We ran GGA-PBEsol on hexagonal ScTi5 (space group P-62m, no. 189) and found that its bulk resistivity × MFP, basal plane is 15.99 10⁻¹⁶ Ω m², its out-of-plane (c-axis) ρλ product is 20.57 10⁻¹⁶ Ω m², its Poisson's ratio (Hill) is 0.298, its longitudinal sound velocity vl (polycrystalline) is 6.154 km/s, its transverse elastic wave velocity in the polycrystal is 3.302 km/s and its θD^el is 421.8 K. When hexagonal AlN2Ti4Zn (space group P-6m2, no. 187) is calculated with r²SCAN+D3(BJ)-ATM+SOC, the formation enthalpy is -1.25 eV atom⁻¹. When zinc-blende indium mononitride (-4.5% biaxial strain in the (110) plane, other dimensions held) is calculated with SevenNet-l3i5 (machine-learned potential), the strain energy is 63.17 meV atom⁻¹ and the average in-plane stress (tensile positive) is -15.05 GPa. When tetragonal Ba2RhRuSn2 (space group P-4m2, no. 115) is calculated with PET-MAD-S 1.6 (machine-learned potential), the formation enthalpy is -0.53 eV atom⁻¹. We ran HSE on cubic Au3Si (space group Pm-3m, no. 221) and found that its volume is 17.0 Å^3/atom. We ran rev-vdW-DF2 on monoclinic ordered BaIn0.5Al1.5 (space group Cm, no. 8) and found that its calculated band gap Eg is 0.00 eV. When tetragonal Ag2Cu3Zn (space group P4/mmm, no. 123) is calculated with r²SCAN, the electronic density of states near the Fermi level (within about 0.2 eV) is 0.282 states/eV per atom. When Mo3Ni (space group Pm-3n) is calculated with DFT-LDA, the K0 is 287 GPa. We ran HSE on tetragonal As2LuO8Sc (space group I-4m2, no. 119) and found that its lowest optical-branch frequency at the BZ center (negative for an imaginary mode) is 103.6 cm⁻¹. When monoclinic AgH2K (space group C2/m, no. 12) is calculated with vdW-DF-cx, the lowest optical-branch frequency at the BZ center (negative for an imaginary mode) is 28.30 cm⁻¹. We ran DFT-LDA on rhombohedral CaMgSe2 (space group R-3m, no. 166) and found that its volume is 21.9 Å^3/atom. When rhombohedral KLi2P (space group R-3m, no. 166) is calculated with PET-OMAD-S+D3(BJ) (machine-learned potential), the VRH shear modulus G is 21.80 GPa, the Young's modulus (Voigt–Reuss–Hill average) is 50.62 GPa, the second-order elastic constant C11 is 89.98 GPa, the second-order elastic constant C12 is 12.62 GPa, the second-order elastic constant C13 is 2.52 GPa and the second-order elastic constant C33 is 34.94 GPa. When rhombohedral GeNiSb (space group R-3m, no. 166) is calculated with DFT-LDA, the volume is 18.5 Å^3/atom. When monoclinic PbSSeSn (space group P2/m, no. 10) (-1% uniaxial strain along [100]) is calculated with GAM, the strain energy is 0.574 meV atom⁻¹ and the uniaxial stress σ (positive in tension) is -0.583 GPa. When orthorhombic BGaIn2Sb4 (space group Pmm2, no. 25) is calculated with PET-OMAD-S (machine-learned potential), the θD^el is 220.0 K. We ran GGA-PBEsol on orthorhombic CaCd2PdPt (space group Cmcm, no. 63) and found that its lowest optical-branch frequency at the BZ center (negative for an imaginary mode) is 23.90 cm⁻¹. We ran SevenNet-0 (machine-learned potential) on Ta2NbB6 (space group P6/mmm) and found that its K0 is 299 GPa. When rhombohedral BNZr3 (space group R-3, no. 148) is calculated with DFT-LDA, the electronic density of states near the Fermi level (within about 0.2 eV) is 0.698 states/eV per atom. When tetragonal GeNi3Si2 (space group P4mm, no. 99) is calculated with HSE, the electronic density of states near the Fermi level (within about 0.2 eV) is 0.398 states/eV per atom. We ran r²SCAN on orthorhombic O8Si3Ti (space group Pmmm, no. 47) (remark: without LO-TO splitting) and found that its highest phonon wavenumber at q = 0 (without LO–TO splitting) is 948 cm⁻¹. We ran WC on tetragonal CrRu2V (space group P4/mmm, no. 123) and found that its magnetization M is 0.61 μB per atom. We ran HSE on trigonal GeSi3Sn2 (space group P3m1, no. 156) (-2.25% biaxial strain in the (0001) plane) and found that its calculated lowest direct band-gap energy E_dir is 0.697 eV, its strain energy is 13.40 meV atom⁻¹ and its average in-plane stress (tensile positive) is -4.033 GPa. We ran PBEsol+DMFT on tetragonal NiPd4 (space group I4/mmm, no. 139) (-1% uniaxial strain along [110]) and found that its largest paramagnetic-state d-shell local moment at long times is 0.663 Bohr magnetons, its largest instantaneous d-electron local moment is 1.071 Bohr magnetons and its quasiparticle mass renormalisation is 1.632. When trigonal Hg6S2Se3Te (space group P3m1, no. 156) is calculated with r²SCAN, the calculated band gap Eg is 0.00 eV.